Computed values

We ran HSE on iron phosphorus trisulfide (FePS<sub>3</sub>) (C2/m, no. 12) (+2.4% biaxial strain in the (001) plane, other dimensions held) (remark: not the ground state) and found that its net spin moment is 0.00 Bohr magnetons per atom. We ran WC on the titanium yttrium aluminum oxide TiYAl<sub>2</sub>O<sub>6</sub> (P-3m1, no. 164) (+2.25% shear strain between [1-100] and [0001]) and found that its net spin moment is 0.10 Bohr magnetons per atom. We ran LDA (VWN) on O3-sodium chromite (R-3m, no. 166) (on the lattice of NaMoO2) and found that its net spin moment is 0.75 Bohr magnetons per atom. We ran PBE+U on Bi2Cr3SbO9 (C2/m) and found that its net spin moment is 0.00 Bohr magnetons per atom. We ran r²SCAN on the manganese niobium oxide Mn<sub>4</sub>Nb<sub>2</sub>O<sub>9</sub> (P-3c1, no. 165) and found that its net spin moment is 0.00 Bohr magnetons per atom. We ran GGA-PBE on thallium nickelate (TlNiO<sub>3</sub>) (R3c, no. 161) and found that its net spin moment is 0.10 Bohr magnetons per atom. We ran r²SCAN on CoPtNi intermetallic (Imm2, no. 44) (+1.5% uniaxial strain along [100]) and found that its net spin moment is 1.01 Bohr magnetons per atom. We ran GGA-PBEsol on HfVO4 (I-4m2) (spins alternating (101) planes) and found that its net spin moment is 0.00 Bohr magnetons per atom. When distrontium rhodate (Sr<sub>2</sub>RhO<sub>4</sub>) (I4/mmm, no. 139) is calculated with r²SCAN, the net spin moment is 0.16 Bohr magnetons per atom. We ran LDA on the hafnium chromium nitride HfCrN<sub>2</sub> (P-3m1, no. 164) (on the lattice of HfMoN2) and found that its net spin moment is 0.35 Bohr magnetons per atom. We ran LDA on Fe<sub>2</sub>Co<sub>5</sub> intermetallic (I4/mmm, no. 139) (-1% biaxial strain in the (001) plane) (remark: doubtful) and found that its net spin moment is 0.28 Bohr magnetons per atom. We ran PBE+U on the vanadium osmium oxide V<sub>2</sub>OsO<sub>6</sub> (P4<sub>2</sub>/mnm, no. 136) and found that its net spin moment is 0.49 Bohr magnetons per atom. When NbVSe<sub>2</sub>Te<sub>2</sub> (P-6m2, no. 187) (at 3 GPa) is calculated with PBE+D3(BJ), the net spin moment is 0.11 Bohr magnetons per atom. When CoRuAl intermetallic (F-43m, no. 216) is calculated with LAK, the net spin moment is 0.98 Bohr magnetons per atom. We ran PBE+U on the nickel thallium fluoride Ni<sub>5</sub>TlF<sub>12</sub> (Cmmm, no. 65) and found that its net spin moment is 0.09 Bohr magnetons per atom. When Ni<sub>2</sub>In intermetallic (P6<sub>3</sub>/mmc, no. 194) (on the lattice of Cu2In) is calculated with GGA-PBEsol, the net spin moment is 0.00 Bohr magnetons per atom. We ran revTPSS on TaCrN2 (P-6m2) (at 6 GPa) and found that its net spin moment is 0.21 Bohr magnetons per atom. When cobalt(II,III) oxide (Co<sub>3</sub>O<sub>4</sub>) (Fd-3m, no. 227) (+2.4% biaxial strain in the (111) plane, other dimensions held) is calculated with PW91, the net spin moment is 0.00 Bohr magnetons per atom. We ran PBE+D3(BJ) on SnVS<sub>2</sub>Te<sub>2</sub> (P-6m2, no. 187) and found that its net spin moment is 0.14 Bohr magnetons per atom. When Ba2LaRuS6 (R-3) (at 1.5 GPa) is calculated with GGA-PBE, the net spin moment is 0.30 Bohr magnetons per atom. We ran PBE+U on potassium strontium vanadate (KSrVO<sub>4</sub>) (P2<sub>1</sub>2<sub>1</sub>2<sub>1</sub>, no. 19) and found that its net spin moment is 0.00 Bohr magnetons per atom. We ran GGA-PBEsol on RuIrCo intermetallic (P3m1, no. 156) (-1% uniaxial strain along [11-20]) and found that its net spin moment is 0.00 Bohr magnetons per atom. We ran GGA-PBEsol on the sodium vanadium oxide NaVO<sub>2</sub> (C2/m, no. 12) (-0.5% biaxial strain in the (001) plane) and found that its net spin moment is 0.00 Bohr magnetons per atom. When Fe<sub>7</sub>Pd intermetallic (Cmmm, no. 65) is calculated with GGA-PBE, the net spin moment is 2.15 Bohr magnetons per atom. We ran GGA-PBEsol on TiBiFe2O6 (R3) and found that its net spin moment is 0.01 Bohr magnetons per atom. We ran RPBE on PtPdMn4 (R-3m) (remark: not the ground state) and found that its net spin moment is 2.85 Bohr magnetons per atom. We ran TPSS on the yttrium nickel boride Y<sub>3</sub>Ni<sub>13</sub>B<sub>2</sub> (P6/mmm, no. 191) (+1.5% biaxial strain in the (0001) plane) and found that its net spin moment is 0.08 Bohr magnetons per atom. When unstrained Y3Ni13B2 (phase not stated) is measured, the saturation moment per atom is 0.0139 μB (5 K, in 5 T, weak ferromagnetism). We ran PBEsol+U on huntite-type LaFe<sub>3</sub>B<sub>4</sub>O<sub>12</sub> (+1.5% biaxial strain in the (0001) plane, other dimensions held) (remark: not the ground state) and found that its net spin moment is 0.75 Bohr magnetons per atom. When barium manganese arsenide (BaMn<sub>2</sub>As<sub>2</sub>) (I4/mmm, no. 139) (-0.5% biaxial strain in the (001) plane) is calculated with GGA-PBEsol, the net spin moment is 0.00 Bohr magnetons per atom. When CrTi4NbN6 (P-3m1) (-0.5% uniaxial strain along [0001]) is calculated with GGA-PBEsol, the net spin moment is 0.17 Bohr magnetons per atom. We ran r²SCAN on VFe (Pm-3m) (remark: doubtful) and found that its net spin moment is 0.41 Bohr magnetons per atom. As measured, it has a saturation moment per atom of 0.49 μB (CuZn type, 0 K, ordered state). When the europium osmium gallium silicide Eu<sub>2</sub>Os<sub>5</sub>GaSi<sub>8</sub> (I4/mmm, no. 139) is calculated with PBE+U, the net spin moment is 0.88 Bohr magnetons per atom.